Computed values

oxygen vacancy close to the interface between amorphous Al2O3 and (-201) β-Ga2O3, 1.1 Å into the β-Ga2O3 from interface 1, total charge +1, reaction: H in the O vacancy → the vacancy + H on a nearby anion / DFT-HSE06 (remark: one path at one site in one model; the products have a lower arrangement; not checked against measurements) / reverse reaction barrier: 0.40 eV / reaction energy ΔEr (EFS − EIS): 1.13 eV
amorphous oxide of Ga and Zn in the atomic ratio 5:1, Ga atom (with a share of the trapped electrons; neighbours O at 1.90, 1.92 and 1.99 Å; nearest metal Ga at 2.48 Å; 3.2 Å from the defect) at interstitial H (charge -1; as a hydroxyl; nearest metals Ga at 2.6 Å, Zn at 2.7 Å, Ga at 3.1 Å, Ga at 3.2 Å and Ga at 3.3 Å) / r2SCAN ΔSCF (remark: not checked against measurements; a learned potential made the glass; metals trap two of the electrons, and in HSE06 such forms are almost never as stable as charge +1; includes a lasting rearrangement of the glass; without the cell's charged background, about 0.2 eV higher per unit of positive charge) / ΔEB(Ga 2p) with respect to the pristine-film Ga average: -0.28 eV
ZrI2 adsorbed on Si-terminated ZrSi2(021) (axes c < a < b) / rev-vdW-DF2 (remark: this method missed its lab check) / energy of formation from Zr(s), HI(g) and H2(g): -4.70 eV
the gas-phase dissociative electron attachment e⁻ + InBr → In + Br⁻ / r2SCAN-D4//ωB97X-D3(BJ) (remark: not checked against measurements) / reaction threshold energy from thermochemistry at 0 K: 0.61 eV
ZnO, Cu_Zn–Zn_i pair, charge state +1 / DFT-r2SCAN / net atomic charge from Bader analysis for one Zn atom 3.2 Å from the center of the defect: 1.28 e / net atomic charge from Bader analysis for one Zn atom 3.4 Å from the center of the defect: 1.28 e / mean QTAIM charge q(Zn) of 3 atoms 3.5 Å from the centre of the defect: 1.25 e / mean QTAIM charge q(O) of 2 atoms 3.7 Å from the centre of the defect: -1.27 e
otherwise H-covered Si(110), band of the Si-H stretch of SiH3 bonded to Si (one mode per cell) at the reacting site after the step SiH3Cl(g) → SiH3* + Cl* (at two bonded surface atoms (bare Si and bare Si)), 1.3 nm² cell / r2SCAN+rVV10 (remark: the product may have lower forms) / harmonic frequency ω: 2244 cm-1 / anharmonic frequency (Morse estimate): 2167 cm-1 / harmonic frequency with H replaced by D: 1618 cm-1
surface decomposition of RuH(PF3)4* to Ru(PF3)4* + H* on the Al termination of RuAl(100) / harmonic transition-state theory on r2SCAN+rVV10//rev-vdW-DF2 (remark: the same calculation in rev-vdW-DF2 missed its lab check on barriers; only an estimate, as no saddle converged) / 200 °C forward rate constant, log10(k/s⁻¹): 7.5 / 300 °C forward rate constant, log10(k/s⁻¹): 8.4 / 400 °C forward rate constant, log10(k/s⁻¹): 9.1 / log10 of the reverse rate constant in s⁻¹ at 300 °C, per site at unit coverages: 6.5
gas-phase dissociative ionization e⁻ + TiCp(NMe2) → Ti(NMe2)⁺ + Cp + 2 e⁻ / r2SCAN-D4//ωB97X-D3(BJ) (remark: not checked against measurements) / reaction threshold energy from thermochemistry at 0 K: 10.06 eV
initially unpassivated copper (111) surface with sulfur adsorbed to an areal density of 9.1 atoms/nm², reaction S(g) → S(surface), 0.66 nm² slab cell / RPBE//r2SCAN+rVV10 (remark: r2SCAN+rVV10 missed its lab check; a rebuilt layer, which a real surface needn't reach) / cumulative average reaction energy up to this coverage, starting from zero: -3.52 eV
Al in Fm-3m, Ti-F pair (Ti on Al's site and F off-centre on a vacant Al site), 108-site supercell, 2.12 Å apart, on lattice sites 2.82 Å apart, sharing 2 host neighbours, F beside 2 Al / RPBE on rescaled r2SCAN geometries (remark: the same calculation in r2SCAN missed its lab check on indium's pairs in Cu and Ag; takes r2SCAN's k-mesh correction, which is too large for this functional; may include binding to the vacancy beside F; the interaction reaches far, so further shells and periodic images may matter) / Eb (positive if bound): -0.120 eV
amorphous oxide of In and Ga in the atomic ratio 2:1, O atom (bonded to 1 In and 3 Ga; 3.90 Å from the defect) at an O vacancy (charge 0; the missing O was bonded to 3 In and 1 Ga; nearest metals In at 1.7 Å, In at 2.0 Å, Ga at 2.2 Å, In at 2.7 Å and Ga at 3.3 Å) / DFT-r2SCAN (remark: such values missed their lab check; a learned potential made the glass; includes a lasting rearrangement of the glass) / ¹⁷O quadrupolar coupling constant C_Q: -2.34 MHz / EFG asymmetry parameter η: 0.85
In-Ga-Zn oxide (amorphous, 2:1:3 metal atomic ratio), In atom (with a share of the trapped electrons; neighbours O at 2.05, 2.10, 2.17 and 2.28 Å; nearest metal In at 2.76 Å; 2.39 Å from the defect) at an O vacancy holding one H (charge -1; as H on metal; the missing O was bonded to 1 In and 2 Zn; nearest metals Zn at 1.9 Å, Zn at 2.2 Å, In at 2.4 Å, In at 2.8 Å and Zn at 3.1 Å) / DFT-r2SCAN (remark: not checked against measurements; a learned potential made the glass; it may ionize in a larger cell; metals trap two of the electrons, and in HSE06 such forms are almost never as stable as charge +1; without the cell's charged background, about 0.2 eV higher per unit of positive charge; with the core hole its sign may differ) / initial-state In 1s core-level binding energy shift relative to the In average in the defect-free film: 0.10 eV / ΔEB(In 1s, initial state) with respect to the same site in the defect-free cell: -0.18 eV
one V atom on free-standing graphene with a divacancy whose 4 rim atoms are each terminated by one H / r2SCAN+rVV10 (remark: not checked against measurements; assumes that the spin changes freely; leaving the opening costs more) / trans-sheet penetration energy barrier measured from the as-landed position: 0.84 eV
HI(a) → H(a) + I(a) on the Mo(110) surface predosed with oxygen to a coverage of 10.7 atoms/nm², slab cell with a surface area of 1.12 nm² / r2SCAN+rVV10//rev-vdW-DF2 (remark: the same calculation in rev-vdW-DF2 missed its lab check on clean surfaces' barriers; the layer rearranges into a lower form than its reference; the layer has a lower arrangement that the search missed; the saddle is mainly another motion than the bond's breaking) / Ea,rev (from separately adsorbed products): 2.22 eV
a-Si3N4 with 4.3 NH2/nm² and 4.3 NH/nm², reaction PhSH → SPh* + H* (by S-H scission, opening one of the surface's Si-N bonds; PhSH = benzenethiol), cell footprint 1.16 nm², gas pressure set to 10 Pa / transition-state theory on ωB97M-V//r2SCAN+rVV10 (remark: r2SCAN+rVV10 missed its lab check on sticking probabilities; a lower path may exist; its edge-sharing tetrahedra may be unusually reactive; one patch of a glass that a learned potential made; the slab has a lower form; with estimated vibrations) / lg(k/s⁻¹) for the reaction starting from the adsorbed state, 250 °C: 3.9
a-Al2O3 with an OH site density of 7.2 sites/nm², full inhibitor layer of acetylacetone (enol) (bound by Hacac + OH* → C5H7O2* + H2O), in-plane cell area 1.11 nm², areal density of 3.6 molecules/nm² / r2SCAN+rVV10 (remark: one patch of a glass that a learned potential made; the slab has a lower form) / largest opening diameter after removal of the most weakly bound molecule: 2.4 Å / fractional surface coverage by the molecules' van der Waals spheres: 0.92 / maximum gap diameter, d_max: 2.2 Å / mean thickness of the molecular layer, from the surface to each molecule's top atom: 4.0 Å
the gas-phase dissociation ZrH2 → ZrH + H / PBE0-D3(BJ)//ωB97X-D3(BJ) (remark: not checked against measurements; a ground state's spin is unsure) / bond dissociation energy D_0: 2.86 eV
bixbyite In2O3 in Ia-3, Li on In's site, C2-symmetric In site, charge -2 / DFT-r2SCAN / Li off-site displacement Δr: 0.14 Å
single-silanol-terminated (101) surface of α-cristobalite SiO2 with a hydroxyl density of 4.9 nm⁻², etch step (*O)SiF3 + CHF3(g) → *OCHF2 + SiF4(g) (CHF3 breaking the last Si-O back bond; once the site has reacted with 2 HF), A_cell = 1.63 nm² / rev-vdW-DF2//r2SCAN+rVV10 (remark: r2SCAN+rVV10 missed its lab check on barriers) / energy barrier from the adsorbed reactants to the transition state: 2.51 eV / barrier height relative to the separated reactants: 2.19 eV / reverse barrier from the adsorbed products: 2.63 eV / overall activation barrier including desorption (largest uphill energy difference from any state to a later one): 2.51 eV
Hf0.5Zr0.5O2:V,N (antipolar Pbca, V = 12.5% of cations, N = 6.25% of anions), 0 GPa, Hf14Zr14V4O60N4 quasirandom supercell, single configuration / HSE06 on r2SCAN+rVV10 geometries (remark: not checked against measurements) / calculated energy band gap (counting any defect levels): 3.63 eV
CuAu-type In0.5Ga0.5As, Ti_Ga, In and Ga in alternate (001) planes (the real alloy is mostly random), charge +1, atom: In with 4 As at 2.62 to 2.67 Å, 4.2 Å from the defect / DFT-r2SCAN / ground-state Bader charge of In: 0.71 e / Δq_Bader(In) relative to the pristine bulk: 0.00 e
In-Ga-Zn oxide (amorphous, 10:1:1 metal atomic ratio), In atom (bonded to 5 O at 1.99 to 2.26 Å), defect-free, melt-quenched sample 4 / DFT-r2SCAN (remark: such values missed their lab check, which had only other elements; a learned potential made the glass) / ¹¹⁵In NQCC (C_Q): -262 MHz / EFG asymmetry parameter η: 0.12
monoclinic HfO2, Al_Hf–F_O pair, charge 0, on the O site with 3 Hf at 2.04 to 2.14 Å, atom: F with 2 Hf at 2.16 to 2.24 Å, 1 Al at 2.36 Å and 5 O at 2.57 to 2.79 Å, part of the defect / r2SCAN ΔSCF (remark: such values missed their lab check, which had only other elements) / F 1s XPS chemical shift vs. F on the O site (q = +1): -1.05 eV / initial-state component of the F 1s XPS chemical shift, referenced to fluorine substituting for oxygen in the +1 charge state: -0.96 eV / final-state screening term in ΔEB(F 1s) relative to F_O(q = +1): -0.09 eV
single Ru adatom at a triangular-microfacet step edge (B step) on the (0001) face of Co / r2SCAN+rVV10 (remark: this method missed its lab check on metal adatoms) / adatom adsorption energy at the lower step edge, referenced to the isolated atom (negative if bound): -5.829 eV
reaction Ir(EtCp)(cod)* → Ir(EtCp)* + cod* on Ir(211), cod: 1,5-cyclooctadiene / rev-vdW-DF2 (remark: this method missed its lab check; the barrier may be far too high, as the path may not begin at the reactant's lowest pose; the saddle is mainly another motion than the bond's breaking) / activation energy from the adsorbed reactant: 3.78 eV / transition-state energy relative to the gas-phase reactant: -0.57 eV
[Pb(OH)3]⁻(aq), distorted trigonal pyramidal, singlet / ωB97M-V/SMD//B3LYP-D4 with no outer waters / net atomic charge of lead from intrinsic atomic orbitals: 1.12 e / mean IAO fragment charge per hydroxido ligand: -0.71 e / charge of the most positive hydrogen atom in the intrinsic atomic orbital basis: 0.359 e
the gas-phase dissociative electron attachment e⁻ + CFBrI2 → CBrI2 + F⁻ / r2SCAN-D4//ωB97X-D3(BJ) (remark: not checked against measurements) / reaction threshold energy from thermochemistry at 0 K: 0.90 eV
gas-phase transition state leading from CH3CH2SH + Si(OCH3)(OSiH3)3 to CH3OH + Si(OSiH3)3(SCH2CH3), singlet path; second reactant: a molecular model of a methoxy group; surface modeled: silica / ωB97X-D3(BJ) / absolute value of the imaginary frequency: 744 cm-1 / total Hirshfeld charge of the reactant 1 fragment: 0.05 e
polar orthorhombic (Pca21) ZrO2 with Sr on 3.12% of the cation sites and compensating vacancies on 1.56% of the O sites, (001)-oriented film at -3% epitaxial strain, biaxial, one Zr31SrO63 special quasirandom structure, uniform switching through the t-phase / DFT-r2SCAN (remark: the same calculation in r2SCAN+rVV10 missed its lab check; real films switch at far lower fields) / forward-switching intrinsic Ec, from the steepest gradient of the energy–polarization path: 8.9 MV/cm / intrinsic coercive field from the maximum slope of the switching path, backward: 5.9 MV/cm
cyclo-C(CHC)CH(O)CHCHCHCH adsorbed on Ru(10-15) / rev-vdW-DF2 / net adsorbate charge (Bader partitioning of the electron density): -1.42 e / ΔΦ_ads at an area of 1.35 nm² per adsorbate: -0.34 eV / highest harmonic vibrational frequency of the adsorbate: 3074 cm-1
LaPt4In in F-43m, r2SCAN structure / r2SCAN with spin–orbit coupling / ρ₀λ figure of merit in the constant-mean-free-path approximation: 24.1 ×10⁻¹⁶ Ω m²
cyclo[C(CCH3)CCHCHCH]* ⟶ cyclo[C(CCH2)CCHCHCH]* + H* on NiSi2(111) with Si termination / harmonic transition-state theory on r2SCAN+rVV10//rev-vdW-DF2 (remark: the same calculation in rev-vdW-DF2 missed its lab check on barriers) / 200 °C forward rate constant, log10(k/s⁻¹): 1.0 / 300 °C forward rate constant, log10(k/s⁻¹): 3.0 / 400 °C forward rate constant, log10(k/s⁻¹): 4.4 / log10 of the reverse rate constant in s⁻¹ at 300 °C, per site at unit coverages: 6.2